## MnFeGe [P6$_{3}$/mmc]
DFT (PBEsol) results
a-axis lattice constant: 4.054 Å
c: 4.970 Å
volumetric mass density: 8.610 g cm⁻³
average nearest-neighbor distance: 2.389 Å
observed: a = 4.104, c = 5.224 Å (Ni2In type)